We ran r2SCAN+rVV10 on SnSeS (P2$_{1}$/c, #14) and found that its hole mass in the lightest direction is 0.41 mₑ, its hole mass in the heaviest direction is 5.58 mₑ, its distance from the holes' edge to the other spin's is 0.00 eV and its holes' distance to the next band at their edge is 0.19 eV. We ran r2SCAN+rVV10 on Tl2Ge2Se5 (C2/c) and found that its hole mass in the lightest direction is 0.89 mₑ, its hole mass in the heaviest direction is 1.99 mₑ, its distance from the holes' edge to the other spin's is 0.00 eV and its holes' distance to the next band at their edge is 0.17 eV. We ran r2SCAN+rVV10 on In$_{2}$TeS$_{2}$ (I4$_{1}$md, #109) and found that its hole mass in the lightest direction is 3.47 mₑ, its hole mass in the heaviest direction is 4.28 mₑ, its distance from the holes' edge to the other spin's is 0.00 eV and its holes' distance to the next band at their edge is 0.47 eV. When ZnAlAsS (Pmn2$_{1}$, #31) is calculated with r2SCAN+rVV10, the hole mass in the lightest direction is 0.17 mₑ, the hole mass in the heaviest direction is 24.46 mₑ, the distance from the holes' edge to the other spin's is 0.00 eV and the holes' distance to the next band at their edge is 0.93 eV. When Sr3Ga3N5 (P-1) is calculated with r2SCAN+rVV10, the hole mass in the lightest direction is 0.73 mₑ, the hole mass in the heaviest direction is 10.22 mₑ, the distance from the holes' edge to the other spin's is 0.00 eV and the holes' distance to the next band at their edge is 0.22 eV.